Computed values

- trigonal MnNaCs₂H₆ [P3̄m1], +3% biaxial strain in the (0001) plane: GGA-PBEsol net moment 0.20 μB/atom
- C16H8N2 [P-1], at 3 GPa: HSE06+D3 calculated smallest direct gap 1.953 eV, hole mass (harmonic mean over directions) 1.928 m_e
- hexagonal GaIr₃Ge₂ [P6/mmm], on the lattice of Co3GaGe2: GGA-PBEsol density of states within about 0.2 eV of the Fermi level 0.457 states/eV per atom
- tetragonal AlCu₄Sc₅ [P4/mmm], +4.5% uniaxial strain along [100]: GGA-PBEsol volume 17.2 Å³/atom
- cubic HgI [F4̄3m], at 0.5 GPa: MACE-MPA-0 (machine-learned potential) (remark: doubtful: it includes the strain energy of another functional's geometry) enthalpy relative to the I4/mmm structure 251.6 meV/atom
- orthorhombic WV₃CN₂ [Imm2]: MS1 density of states within about 0.2 eV of the Fermi level 0.543 states/eV per atom
- orthorhombic NiCr₃ [Cmmm]: SevenNet-0 (machine-learned potential) (remark: doubtful: it relaxed to a cell whose proportions differ from the given one's by over 8%) volume 11.4 Å³/atom
- monoclinic V₂NbTaGeSi [Pm]: r²SCAN energy of formation -0.57 eV/atom